Relaxed structures from a DFT study of an O vacancy near the interface of amorphous La2O3 on amorphous HfO2

They can include metastable forms and reference structures, such as a clean host or a free molecule. Learned potentials proposed many of the starting structures, and made any amorphous part.

A periodic cell (Hf80La72O267, charge +2), relaxed in HSE06:
419
Lattice="11 11 0 -11 11 0 0 0 24.8596" pbc="T T T"
La 1.916 9.295 0.071
La 1.878 19.868 0.055
Hf -1.338 7.156 0.33
O 8.357 13.146 0.345
O 4.428 17.141 0.296
La 1.158 4.734 0.423
O 4.494 6.142 0.388
O -2.788 13.326 0.393
Hf -1.525 17.812 0.354
O 0.488 17.908 0.567
O -10.236 10.613 0.843
O 0.522 7.549 0.894
La -3.432 10.495 0.91
O 0.612 10.919 0.858
La 1.532 15.55 0.943
La 7.701 10.465 0.963
La -6.638 12.884 1.093
La 4.445 12.918 1.105
La -3.355 4.361 1.433
O -2.252 8.501 1.441
O 0.379 2.87 1.491
O -1.97 19.339 1.486
O -1.405 5.566 1.611
O -5.165 8.492 1.593
O 5.989 8.604 1.611
O 0.264 13.886 1.673
La -3.794 15.266 1.728
O -1.804 16.54 1.888
O -8.207 8.295 2.041
O 2.859 8.704 2.013
O -5.034 11.495 2.235
O 6.066 11.546 2.257
O 3.502 14.852 2.271
O -6.547 14.641 2.547
La 4.058 17.089 2.839
La -10.24 11.627 2.927
O 1.566 5.572 2.99
O -4.634 5.678 3.022
La 4.027 5.931 2.972
La 0.757 11.725 2.996
O -7.781 11.722 3.121
La 0.539 18.811 3.106
La -6.503 9.683 3.152
La 4.578 9.757 3.209
O 3.293 11.848 3.156
O 1.304 16.659 3.185
La 0.882 7.855 3.296
O 9.414 11.06 3.294
O -4.677 16.778 3.272
La -3.298 7.682 3.422
O -2.836 3.475 3.52
O -1.526 11.196 3.498
La -3.306 18.637 3.456
La -0.36 4.11 3.598
O -3.035 14.373 3.709
La -0.649 15.081 3.723
La 7.575 12.254 3.984
La -3.567 12.085 4.103
O -1.207 7.792 4.386
O 1.046 20.809 4.386
O 1.004 2.423 4.493
O -4.409 9.414 4.452
O 1.127 9.919 4.461
La 3.373 13.796 4.512
O -1.274 18.749 4.531
O 6.567 9.32 4.553
O 0.935 13.511 4.585
La -7.495 13.645 4.55
O 3.889 7.918 4.826
O -7.04 8.105 4.925
O 4.192 15.973 4.962
La -4.481 4.528 5.213
O 4.097 4.848 5.158
O 5.743 13.307 5.211
O -5.279 13.173 5.397
La -4.521 15.459 5.45
La -1.111 10.023 5.647
La 9.853 9.991 5.642
O -3.675 6.654 5.747
O -0.794 4.351 5.801
O -0.98 15.3 5.936
O -3.702 17.601 5.93
La -8.362 10.413 6.143
O 8.434 11.819 6.124
La 2.635 10.523 6.202
O -2.617 11.742 6.232
La 2.679 6.394 6.535
O 0.678 7.511 6.51
La 5.666 8.215 6.496
La -5.27 8.292 6.487
La 2.677 17.449 6.463
La -1.386 6.485 6.578
O -8.172 12.849 6.738
O 2.841 12.922 6.731
La -1.421 17.477 6.71
O 0.665 18.463 6.674
La 0.546 2.584 6.873
La 0.49 13.639 6.946
O 5.056 10.445 7.079
O -5.905 10.46 7.117
O -10.415 10.797 7.061
O 0.582 10.834 7.141
La 6.552 12.205 7.364
La -4.422 12.216 7.513
O -1.837 8.75 7.623
O 1.718 4.475 7.692
O -7.939 8.71 7.718
O 3.043 8.693 7.706
O 1.737 15.508 7.666
O -1.824 19.789 7.67
O -4.547 14.561 7.894
O 4.357 16.793 7.923
O 4.371 5.776 8
O 6.479 14.48 7.962
La -7.118 14.438 8.282
La 3.933 14.461 8.277
La 0.621 8.818 8.482
La 0.643 19.885 8.52
O -1.421 5.911 8.881
O -1.409 16.767 8.988
O -5.11 8.131 9.063
O 5.921 8.146 9.103
O 0.488 2.314 9.28
La 4.311 9.931 9.323
La -6.625 10.007 9.344
O 0.318 13.397 9.367
O 7.416 11.286 9.475
O 4.425 12.314 9.546
La -3.275 4.74 9.572
O -3.603 11.127 9.604
O -6.441 12.38 9.553
La -3.392 15.765 9.59
La -2.942 8.862 9.655
La 8.031 9.044 9.657
La 0.576 4.875 9.891
O 1.739 7.035 9.929
La 0.676 15.997 9.873
O -8.868 10.324 9.978
O 2.062 10.299 9.95
La 4.076 17.674 9.98
O 1.787 18.103 9.963
La 4.016 6.563 10.073
La 9.701 12.027 10.208
La -1.371 11.909 10.27
O 2.851 14.923 10.34
O 2.853 3.973 10.382
O -0.771 9.556 10.363
O -0.74 20.648 10.361
O -1.814 3.38 10.556
La 2.064 12.431 10.635
O -2.539 13.958 10.588
La -8.882 12.437 10.71
O 5.834 15.053 11.123
O -5.208 15.172 11.167
La 6.058 12.734 11.307
La -4.781 12.835 11.321
O 3.918 8.561 11.529
O -7.065 8.593 11.562
La 1.338 8.767 11.694
La 1.36 19.838 11.734
O -3.138 5.825 11.784
O -2.996 16.692 11.909
O 8.318 12.187 12.116
O 0.072 1.399 12.187
O -3.466 9.307 12.229
O 0.013 12.424 12.183
O 7.65 9.515 12.283
O 3.766 12.629 12.331
O 4.4 16.905 12.298
O -0.181 18.132 12.317
O 0.945 4.662 12.418
O 4.399 5.927 12.412
O -0.206 7.086 12.357
O -2.594 12.02 12.43
O -7.185 12.661 12.354
O 0.913 15.65 12.364
La 3.138 14.916 12.693
La 3.158 3.919 12.775
Hf -4.688 5.104 12.82
La -1.437 3.276 12.882
La -1.556 14.268 12.862
Hf -4.661 16.149 12.893
La -2.315 7.536 13.106
La -2.31 18.641 13.066
O 1.889 10.598 13.186
O -9.019 10.709 13.205
Hf -6.761 7.702 13.327
Hf 4.248 7.77 13.345
O -3.883 14.236 13.351
O 7.164 14.309 13.358
O 2.248 7.473 13.538
O 6.256 7.213 13.648
Hf -3.235 10.658 13.621
Hf 7.976 10.963 13.593
O -5.068 11.696 13.601
O 6.012 11.796 13.571
O 2.245 18.455 13.553
O -4.788 7.13 13.681
Hf 0.77 6.16 13.81
Hf 0.739 17.162 13.77
Hf -7.197 11.39 13.972
Hf 0.272 11.524 13.996
Hf 3.612 11.464 14.017
Hf 0.349 0.591 14.083
O 9.841 9.911 14.101
O -1.246 9.979 14.091
O -6.602 9.46 14.402
O 4.301 9.541 14.406
O 1.766 12.965 14.395
O -1.456 1.544 14.521
O -5.778 15.365 14.505
O 5.171 15.386 14.491
O 1.317 2.263 14.619
O -0.423 4.595 14.731
O -0.412 15.606 14.665
O -0.815 13.038 14.841
O 2.3 15.892 14.82
O 2.383 5.02 14.879
O -3.08 5.865 14.89
O -3.112 16.829 14.854
O -0.657 7.298 15.027
Hf -4.724 13.37 14.986
Hf 6.271 13.433 14.962
O -0.704 18.277 14.971
O -6.838 13.005 15.051
O 4.26 12.975 15.131
O -3.365 8.975 15.382
O 7.648 8.992 15.424
O -6.585 7.086 15.48
O 4.481 7.122 15.464
O -3.333 11.754 15.56
Hf 1.022 14.358 15.6
Hf -4.501 7.091 15.749
Hf 6.58 7.137 15.749
O 7.468 11.752 15.663
O -8.246 10.889 15.912
Hf 1.106 3.697 15.95
O 2.729 10.898 15.983
Hf -1.279 19.976 16.03
O -2.991 3.262 16.072
Hf 4.109 4.889 16.119
Hf -1.252 9.001 16.068
O -0.005 10.912 16.129
O -2.975 14.251 16.065
Hf 4.004 15.792 16.119
Hf -1.544 16.505 16.137
O -0.005 0.034 16.154
Hf -1.552 5.567 16.176
Hf -7.041 9.121 16.393
Hf 3.965 9.144 16.42
O -5.793 11.118 16.461
O 5.131 11.016 16.576
Hf 9.256 12.478 16.625
Hf -1.656 12.497 16.757
O 2.728 14.34 16.782
O 2.886 3.433 16.87
O 0.433 5.675 16.897
O -5.576 14.02 16.86
O 5.379 14.083 16.934
O 0.323 16.832 16.929
Hf -4.143 10.269 17.029
O -2.329 18.242 17.013
O -2.247 7.285 17.091
Hf 6.847 10.26 17.053
Hf -7.237 12.54 17.149
O -0.301 2.888 17.192
O -5.096 5.594 17.203
O 2.247 8.397 17.204
O -5.227 8.487 17.177
O 5.775 8.458 17.236
Hf 3.771 12.528 17.204
O -0.228 14.001 17.18
O -5.084 16.571 17.181
O 2.255 19.397 17.178
O -2.17 10.434 17.432
O 8.85 10.497 17.434
Hf -9.545 10.368 17.536
O 3.351 6.056 17.624
Hf 1.45 10.345 17.582
O 3.326 16.987 17.637
O -0.152 19.994 17.71
O -0.142 8.957 17.773
Hf -3.917 14.704 17.817
Hf 7.112 14.677 17.861
O -2.264 4.941 18.019
O -2.259 15.904 17.988
O -9.145 12.375 18.076
O 1.871 12.357 18.115
O -7.47 10.341 18.237
O -3.137 12.837 18.219
O 7.962 12.856 18.233
Hf 1.449 6.623 18.318
O 3.483 10.309 18.317
Hf 1.442 17.633 18.273
O -0.86 12.094 18.89
O 1.44 4.552 19.041
Hf -6.163 6.248 18.952
Hf 4.832 6.294 18.956
O -4.713 10.302 18.985
O 6.249 10.362 19.004
O -6.361 12.697 19.121
Hf 0.634 13.694 19.094
O 1.381 15.622 19.117
Hf -2.159 17.556 19.106
Hf 0.598 2.673 19.191
Hf -2.091 6.558 19.203
O 8.495 8.552 19.221
O 4.6 12.715 19.185
O -0.835 1.054 19.273
O -2.509 8.54 19.291
Hf 9.875 10.038 19.334
Hf -1.142 10.064 19.321
O -4.152 17.598 19.502
O -4.151 6.528 19.645
O -10.026 10.246 19.557
O 0.906 10.36 19.607
O -0.156 18.072 19.623
O -0.13 6.962 19.663
O -3.994 14.48 19.834
O 4.479 4.599 19.851
Hf -6.492 10.799 19.924
O 7.023 14.436 19.869
O 4.421 15.597 19.889
O -6.227 7.968 20.035
Hf 4.466 10.817 19.973
O 2.742 6.677 20.08
O 4.805 7.95 20.12
Hf 6.688 8.68 20.122
O 2.703 17.693 20.12
Hf -4.316 8.607 20.167
O -1.036 3.332 20.34
Hf -2.6 12.931 20.32
O -1.023 14.247 20.286
Hf 8.459 12.866 20.378
Hf -5.746 13.832 20.719
O 8.443 10.733 20.822
O -2.403 10.896 20.808
Hf 5.269 13.865 20.816
O 1.804 2.7 20.858
Hf 2.474 4.735 20.853
O 1.647 13.732 20.91
Hf 2.444 15.74 20.89
O -1.901 16.864 21.138
O -7.778 9.705 21.213
O 3.156 9.67 21.177
O -1.918 5.895 21.299
O -0.66 9.137 21.255
O -0.637 20.229 21.305
O -5.218 9.971 21.408
O 5.73 9.962 21.431
Hf -9.715 10.028 21.479
Hf 1.228 9.961 21.496
O 0.681 5.25 21.552
O -6.859 12.083 21.614
O -4.302 12.718 21.596
O 4.125 12.074 21.7
O 6.722 12.705 21.66
Hf -0.218 18.154 21.682
Hf -7.374 7.661 21.818
O -3.4 7.982 21.823
O 7.554 7.957 21.758
O 0.689 16.395 21.811
Hf 3.656 7.689 21.871
Hf -0.177 7.054 21.957
O 3.72 14.51 22.046
O -7.113 14.554 22.076
Hf -0.742 14.989 22.206
Hf -0.857 4.054 22.295
O 6.112 15.255 22.332
O -1.874 2.176 22.43
O 1.554 8.136 22.436
O 1.523 19.166 22.373
Hf -3.635 5.952 22.49
Hf -2.403 9.62 22.526
O -2.041 13.45 22.48
O -4.516 15.329 22.51
O 3.067 5.879 22.585
Hf 8.572 9.539 22.553
O -9.89 11.55 22.638
O 3.071 16.873 22.589
Hf -3.422 17.066 22.598
O -5.587 6.735 22.671
O 1.103 11.446 22.726
O 5.448 6.705 22.76
Hf -8.48 13.112 22.838
Hf 2.471 13.038 22.861
Hf -6.071 10.679 23.097
Hf 5.019 10.732 23.149
O -1.405 18.76 23.259
O 0.648 3.153 23.395
O -2.595 4.391 23.403
O -1.249 8.2 23.415
O 0.665 14.138 23.43
Hf 7.302 13.557 23.509
Hf 4.606 4.844 23.638
Hf -3.848 13.492 23.56
Hf 4.515 15.749 23.637
O -1.78 16.073 23.587
O -0.404 5.811 23.677
O -6.94 8.81 23.674
O 4.12 8.845 23.681
O -4.352 9.425 23.858
O 6.753 9.414 23.858
O -2.07 10.913 23.914
O 9.209 10.573 24.032
O -7.646 11.651 24.069
O 3.399 11.588 24.185
O -4.977 11.935 24.188
O 6.111 11.966 24.227
O 3.07 3.496 24.425
O -3.568 6.616 24.434
O 3.137 14.348 24.407
La -0.444 1.369 24.542
Hf -5.314 7.727 24.625
La -0.598 12.558 24.639
O -3.639 17.597 24.587
Hf 5.658 7.765 24.696
O -5.201 14.544 24.762
O 5.898 14.612 24.807

A periodic cell (Hf80La72O267, charge +1, net moment 1 μB), relaxed in HSE06:
419
Lattice="11 11 0 -11 11 0 0 0 24.8596" pbc="T T T"
La -9.026 9.082 0.077
La 1.971 9.198 0.116
La 1.203 4.684 0.294
O 4.452 6.161 0.313
O 4.444 17.17 0.3
Hf -1.32 7.147 0.354
O 8.323 13.137 0.362
O -2.73 13.2 0.367
Hf -1.43 18.094 0.367
O 0.536 18.276 0.686
O 0.586 7.407 0.887
La 7.622 10.539 0.932
La -3.417 10.557 0.89
O -10.159 10.816 0.918
O 0.712 10.854 0.888
La 1.475 15.582 0.877
La -6.528 13.008 0.973
La 4.4 12.939 1.105
O -2.159 8.552 1.435
O 0.319 3.023 1.48
La -3.37 4.358 1.462
La -3.449 15.329 1.516
O -2.034 19.483 1.55
O -5.075 8.553 1.562
O 5.961 8.6 1.589
O 0.29 13.896 1.645
O -1.506 5.672 1.744
O -1.555 16.604 1.724
O -8.151 8.445 2.046
O 2.905 8.589 2.059
O -5.095 11.588 2.229
O 6.04 11.593 2.274
O 3.498 14.844 2.268
O -7.21 14.68 2.407
La 4.014 5.92 2.877
La 4.039 17.07 2.861
O -4.644 5.683 3.028
La -10.244 11.677 3.045
La 0.758 11.756 3
O -4.654 16.691 3.079
La 0.602 18.853 3.148
La -6.439 9.699 3.2
La 4.575 9.767 3.235
O 3.28 11.837 3.151
O 1.382 16.683 3.155
La 0.825 7.936 3.344
La -3.276 7.686 3.386
O 9.474 11.152 3.384
O -2.85 3.492 3.544
O -1.515 11.207 3.479
La -3.343 18.645 3.48
O -2.919 14.416 3.579
La -0.36 4.238 3.667
O 1.592 5.821 3.682
La -0.542 15.142 3.747
O -7.847 11.514 3.76
La -3.518 12.152 4.05
La 7.575 12.275 4.003
O -1.257 7.854 4.446
O 0.935 20.804 4.442
O 0.97 2.533 4.518
O 6.589 9.344 4.54
O -4.365 9.426 4.455
O 1.102 9.978 4.49
La 3.403 13.777 4.529
O -1.282 18.703 4.502
O 0.957 13.551 4.587
La -7.526 13.712 4.571
O -6.995 8.03 4.888
O 3.864 8.166 4.983
O 4.197 15.949 4.978
O 4.247 4.918 5.063
La -4.461 4.54 5.228
O 5.752 13.306 5.235
O -5.235 13.246 5.315
La -4.452 15.485 5.339
La 9.812 9.998 5.649
La -1.133 10.065 5.676
O -0.922 4.364 5.846
O -3.682 6.664 5.758
O -3.712 17.638 5.84
O -0.983 15.31 5.933
La -8.372 10.521 6.084
La 2.645 10.47 6.227
O -2.613 11.827 6.203
O 8.411 11.833 6.152
La 2.6 6.388 6.363
O 0.657 7.596 6.529
La -5.257 8.31 6.474
La 2.699 17.47 6.475
La -1.41 6.539 6.605
La 5.645 8.215 6.554
O 2.844 12.918 6.736
La -1.43 17.491 6.705
O 0.658 18.442 6.679
O -8.192 12.928 6.756
La 0.495 2.623 6.892
La 0.507 13.627 6.956
O 5.057 10.446 7.121
O -5.907 10.498 7.084
O -10.453 10.863 7.056
O 0.566 10.862 7.174
La 6.539 12.215 7.384
La -4.436 12.258 7.468
O -1.892 8.792 7.628
O 1.673 4.528 7.651
O -7.926 8.712 7.684
O 1.74 15.509 7.672
O -1.84 19.774 7.677
O 3.019 8.727 7.81
O 4.297 5.856 7.911
O -4.58 14.592 7.888
O 4.364 16.796 7.938
O 6.471 14.493 7.979
La -7.127 14.507 8.265
La 3.932 14.47 8.28
La 0.621 8.844 8.512
La 0.661 19.923 8.48
O -1.442 5.958 8.909
O -1.421 16.761 8.981
O -5.12 8.147 9.056
O 5.913 8.145 9.12
O 0.482 2.355 9.292
La -6.639 10.019 9.297
La 4.304 9.965 9.367
O 0.312 13.421 9.375
O 7.419 11.284 9.492
O -6.481 12.402 9.543
La -3.29 4.751 9.577
O -3.626 11.161 9.584
O 4.428 12.339 9.558
La -3.394 15.759 9.587
La -2.967 8.884 9.664
La 8.035 9.043 9.672
La 0.556 4.912 9.896
La 0.675 16.014 9.862
La 3.966 6.618 10.002
O 1.691 7.064 9.973
O -8.873 10.339 9.959
O 2.043 10.334 9.997
La 4.075 17.686 9.986
O 1.786 18.124 9.952
La 9.705 12.027 10.204
O 2.85 4.037 10.35
La -1.376 11.918 10.259
O 2.854 14.95 10.343
O -0.729 20.652 10.341
O -0.795 9.569 10.386
O -1.841 3.374 10.557
O -2.546 13.954 10.583
La -8.869 12.454 10.677
La 2.051 12.459 10.654
O 5.833 15.059 11.135
O -5.21 15.15 11.161
La 6.068 12.746 11.314
La -4.791 12.825 11.303
O 3.899 8.582 11.532
O -7.069 8.599 11.557
La 1.316 8.781 11.718
La 1.354 19.836 11.717
O -3.145 5.83 11.786
O -2.99 16.675 11.91
O 8.323 12.174 12.117
O 0.071 1.385 12.186
O -3.485 9.308 12.227
O 0.008 12.425 12.185
O 7.654 9.498 12.284
O 3.767 12.632 12.341
O 4.406 16.911 12.303
O -0.185 18.133 12.32
O 0.937 4.651 12.41
O 4.407 5.938 12.362
O -0.215 7.074 12.36
O -2.599 12.016 12.419
O -7.203 12.676 12.352
O 0.913 15.653 12.36
La 3.164 3.945 12.739
La 3.142 14.927 12.693
Hf -4.685 5.106 12.833
La -1.436 3.257 12.881
La -1.562 14.271 12.86
Hf -4.666 16.142 12.874
La -2.322 7.537 13.1
La -2.311 18.628 13.08
O 1.885 10.598 13.204
O -9.023 10.693 13.207
Hf -6.762 7.712 13.326
Hf 4.245 7.758 13.328
O -3.887 14.232 13.348
O 7.164 14.299 13.359
O 2.246 7.455 13.536
O 2.246 18.452 13.545
O 6.252 7.197 13.642
Hf -3.241 10.66 13.615
Hf 7.978 10.951 13.594
O -5.077 11.697 13.593
O 6.014 11.785 13.567
O -4.788 7.132 13.685
Hf 0.763 6.146 13.808
Hf 0.739 17.159 13.772
Hf -7.209 11.396 13.97
Hf 3.616 11.45 14.013
Hf 0.266 11.53 14
Hf 0.343 0.568 14.08
O 9.833 9.892 14.101
O -1.247 9.974 14.087
O -6.602 9.469 14.398
O 4.307 9.528 14.398
O 1.752 12.971 14.406
O -1.464 1.521 14.523
O -5.785 15.371 14.491
O 5.163 15.367 14.485
O 1.304 2.237 14.626
O -0.427 4.58 14.724
O -0.416 15.599 14.662
O -0.838 13.03 14.835
O 2.301 15.892 14.821
O 2.379 5 14.87
O -3.089 5.846 14.874
O -3.104 16.827 14.859
O -0.666 7.285 15.021
Hf -4.729 13.367 14.98
Hf 6.27 13.419 14.962
O -0.698 18.266 14.981
O 4.263 12.947 15.138
O -6.839 13.004 15.054
O -3.364 8.973 15.377
O 7.648 8.961 15.433
O -6.582 7.096 15.477
O 4.475 7.108 15.453
O -3.335 11.749 15.548
Hf 1.02 14.364 15.614
Hf 6.572 7.118 15.744
O 7.461 11.725 15.664
Hf -4.498 7.088 15.752
Hf 1.103 3.678 15.946
O -8.248 10.88 15.911
O 2.729 10.877 15.979
Hf -1.276 19.958 16.043
O -3.002 3.241 16.072
Hf 4.105 4.87 16.115
Hf -1.26 8.988 16.06
O -0.011 10.906 16.132
O -2.974 14.251 16.062
Hf 4.005 15.781 16.122
Hf -1.564 5.547 16.165
O 10.988 10.993 16.154
Hf -1.544 16.496 16.15
Hf -7.041 9.118 16.39
Hf 3.964 9.123 16.41
O -5.791 11.122 16.46
O 5.129 10.988 16.586
Hf 9.243 12.451 16.631
Hf -1.66 12.484 16.745
O 2.735 14.325 16.775
O 2.881 3.421 16.868
O 0.422 5.665 16.887
O -5.579 14.025 16.855
O 5.375 14.071 16.929
O 0.341 16.788 16.917
Hf -4.143 10.274 17.028
O -2.311 18.224 17.039
O -2.269 7.262 17.073
Hf 6.843 10.228 17.063
O -0.319 2.87 17.172
O -5.099 5.583 17.19
O 2.243 8.376 17.191
O 5.765 8.429 17.235
O -5.223 8.489 17.174
Hf -7.235 12.531 17.162
Hf 3.766 12.508 17.202
O -0.231 13.965 17.187
O -5.08 16.567 17.184
O 2.262 19.389 17.184
O -2.164 10.418 17.431
O 8.845 10.464 17.438
Hf -9.547 10.347 17.539
O 3.345 6.042 17.616
Hf 1.451 10.325 17.577
O 3.327 16.98 17.625
O -0.148 19.957 17.726
O -0.141 8.926 17.759
Hf -3.911 14.683 17.821
Hf 7.099 14.66 17.861
O -2.268 4.917 18.009
O -2.258 15.892 18.001
O 1.863 12.333 18.103
O -9.157 12.363 18.059
O -7.468 10.348 18.233
O -3.146 12.804 18.188
O 7.936 12.829 18.225
Hf 1.442 6.62 18.299
O 3.477 10.281 18.315
Hf 1.434 17.6 18.283
Hf 4.838 6.285 18.942
O -0.881 12.072 18.949
O 1.424 4.519 19.016
Hf -6.171 6.24 18.951
O -4.719 10.299 18.977
O 6.259 10.317 19.015
O -6.359 12.704 19.132
Hf 0.637 13.678 19.112
O 1.424 15.574 19.072
Hf -2.134 17.527 19.149
O -0.859 1.034 19.24
Hf 0.573 2.636 19.172
Hf -2.102 6.526 19.2
O 8.49 8.517 19.237
O 4.613 12.684 19.174
O -2.502 8.506 19.274
Hf -1.141 10.022 19.322
Hf 9.871 10.006 19.341
O -4.149 6.517 19.624
O -10.04 10.254 19.557
O 0.905 10.325 19.602
O -4.149 17.554 19.577
O -0.135 6.938 19.661
O -0.155 17.986 19.653
O 4.48 4.587 19.82
O -3.948 14.451 19.829
Hf -6.493 10.806 19.924
O 7.029 14.411 19.87
O 4.456 15.564 19.858
Hf 4.471 10.787 19.964
O 2.727 6.66 20.068
O -6.205 7.947 20.054
O 4.8 7.941 20.11
O 2.74 17.662 20.096
Hf -4.306 8.609 20.159
Hf 6.699 8.644 20.165
O -1.06 3.309 20.327
Hf -2.554 12.877 20.305
O -1.015 14.264 20.289
Hf 8.449 12.844 20.371
O 1.745 2.634 20.842
Hf 2.452 4.7 20.807
O 8.455 10.72 20.824
O -2.443 10.81 20.788
Hf 5.269 13.842 20.809
Hf -5.71 13.866 20.758
O 1.712 13.668 20.874
Hf 2.462 15.707 20.861
O -7.799 9.678 21.158
O 3.148 9.653 21.17
O -1.924 16.831 21.224
O -1.921 5.863 21.299
O -0.651 9.109 21.259
O -0.638 20.172 21.29
O 5.722 9.94 21.436
O -5.224 9.969 21.396
O 0.673 5.208 21.54
Hf -9.729 9.967 21.474
Hf 1.224 9.951 21.502
O -6.842 12.077 21.634
O -4.258 12.716 21.599
O 4.128 12.057 21.683
O 6.717 12.687 21.668
O 0.69 16.266 21.655
Hf -7.361 7.659 21.824
O 7.588 7.939 21.802
O -3.411 7.958 21.817
Hf -0.176 18.064 21.792
Hf -0.168 7.021 21.946
Hf 3.637 7.679 21.851
O -7.218 14.533 22.007
O 3.744 14.504 22.049
Hf -0.823 14.993 22.234
Hf -0.875 4.027 22.281
O 6.127 15.244 22.335
O -4.786 15.265 22.32
O -1.888 2.168 22.433
O 1.551 8.123 22.441
O -1.907 13.209 22.398
O 1.553 19.131 22.396
Hf -3.626 5.945 22.512
Hf -2.393 9.581 22.535
Hf -3.557 16.968 22.532
O 3.035 5.869 22.565
Hf 8.598 9.542 22.564
O 3.064 16.863 22.57
O -5.582 6.712 22.688
O 5.431 6.694 22.723
O 1.103 11.449 22.715
O -9.86 11.459 22.691
Hf -8.487 13.045 22.793
Hf 2.466 13.048 22.842
Hf -5.985 10.721 23.104
Hf 5.007 10.734 23.143
O -1.328 18.884 23.319
O 0.655 3.115 23.379
O -2.589 4.381 23.425
O -1.266 8.103 23.386
O 0.642 14.148 23.421
Hf -3.694 13.6 23.462
Hf 7.283 13.564 23.509
O -2.462 15.448 23.458
Hf 4.548 4.823 23.581
Hf 4.517 15.767 23.635
O -0.389 5.75 23.681
O -6.883 8.837 23.65
O 4.13 8.834 23.67
O -4.302 9.458 23.84
O 6.745 9.433 23.855
O -1.926 10.759 23.975
O 9.21 10.597 24.052
O -7.58 11.638 24.111
O -4.899 12.017 24.145
O 3.392 11.601 24.165
O 6.092 11.974 24.231
O 3.096 3.441 24.347
O -3.556 6.625 24.45
O 3.109 14.38 24.399
O -3.564 17.63 24.508
La -0.467 1.4 24.596
Hf -5.297 7.744 24.63
La -0.521 12.467 24.601
Hf 5.69 7.755 24.674
O -5.126 14.645 24.755
O 5.882 14.621 24.808
